With PET-MAD-S 1.6 (machine-learned potential), we obtain for tetragonal BaMgAsCl [P4/nmm] a bulk modulus K of 36 GPa.
With DFT-PBEsol, we obtain for hexagonal Zr6Ge2Al [P-62m] a bulk modulus K of 119 GPa.
With DFT-PBEsol, we obtain for orthorhombic TaWMo2As4 [Amm2] a bulk modulus K of 202 GPa.
With hybrid DFT (HSE06), we obtain for hexagonal Mo5WH6 [P-62m] a bulk modulus K of 297 GPa.
With DFT-PBEsol, we obtain for trigonal Hf2Ru3Sn [P-3m1] a bulk modulus K of 217 GPa.
Calculations on monoclinic In3GaPSb3 [Pm] with SevenNet-l3i5 (machine-learned potential) yield a bulk modulus K of 41 GPa.
Calculations on MgCdHg2Te4 [Pm] with PET-MAD-S 1.6 (machine-learned potential) yield a bulk modulus K of 39 GPa.
Calculations on monoclinic CaGa2SiPN3 [Cm] with DFT-PBEsol yield a bulk modulus K of 130 GPa.
Calculations on cubic HfZr3P4 [Pm-3m] with PET-OMAD-S (machine-learned potential) yield a bulk modulus K of 143 GPa.
With DFT-PBEsol, we obtain for orthorhombic Cs2Rb2NaAg3S4 [Fmm2] a bulk modulus K of 25 GPa.
With DFT-PBEsol, we obtain for Ga2Al4Sb3As3 [Pmm2] a bulk modulus K of 61 GPa.
Calculations on orthorhombic Cu2CdPbS2Se2 [Fmm2] with PET-MAD-S 1.6 (machine-learned potential) yield a bulk modulus K of 60 GPa.
Calculations on Hf2ZrAl [P4/mmm] with MACE-MPA-0 (machine-learned potential) yield a bulk modulus K of 126 GPa.
Calculations on cubic MgHfRuRh [F-43m] with hybrid DFT (HSE06) yield a bulk modulus K of 172 GPa.
With DFT-PBEsol, we obtain for tetragonal LiAgB2S4 [I-4] a bulk modulus K of 89 GPa.
Calculations on tetragonal MgHg2Zn2S5 [I-4m2] with PET-MAD-S 1.6 (machine-learned potential) yield a bulk modulus K of 63 GPa.
Calculations on rhombohedral In3GaAl3Sb7 [R3m] with DFT-PBEsol yield a bulk modulus K of 48 GPa.
Calculations on rhombohedral B4NP2As [R3m] with DFT-PBEsol yield a bulk modulus K of 177 GPa.
Calculations on tetragonal Hf2VAu [P4/mmm] with HSE12s yield a bulk modulus K of 141 GPa.
With BEEF-vdW, we obtain for monoclinic Zn4Se2STe [Pm] (remark: doubtful: it relaxed to a cell whose proportions differ from the given one's by over 8%) a bulk modulus K of 13 GPa.
Calculations on tetragonal TiCrRu6 [P4/mmm] with PET-OMat-S (machine-learned potential) yield a bulk modulus K of 239 GPa.
With DFT-PBEsol, we obtain for tetragonal Mg2ScAl [P4/mmm] a bulk modulus K of 58 GPa.
With HISS, we obtain for CoInSb [F-43m] a bulk modulus K of 116 GPa.
Calculations on rhombohedral CsLi2ScBr6 [R-3] with optB88-vdW yield a bulk modulus K of 18 GPa.
Calculations on tetragonal RbKH2Cl4 [I422] with DFT-PBEsol yield a bulk modulus K of 15 GPa.
Calculations on SrAlSnH [P3m1] with PET-OMat-S+D3(BJ) (machine-learned potential) yield a bulk modulus K of 44 GPa.
With PET-OMAD-S (machine-learned potential), we obtain for orthorhombic TiCuZnSn [Pmmm] a bulk modulus K of 110 GPa.
With hybrid DFT (HSE06), we obtain for cubic VRu3 [Pm-3m] a bulk modulus K of 322 GPa.
Calculations on trigonal In4NP2As [P3m1] with hybrid DFT (HSE06) yield a bulk modulus K of 73 GPa.
Calculations on rhombohedral RbIrSe2 [R3m] with SevenNet-l3i5 (machine-learned potential) yield a bulk modulus K of 58 GPa.
With hybrid DFT (HSE06), we obtain for trigonal GaGeP [P3m1] a bulk modulus K of 81 GPa.
With DFT-PBEsol, we obtain for monoclinic Ca6Se3Te2S [C2/m] a bulk modulus K of 48 GPa.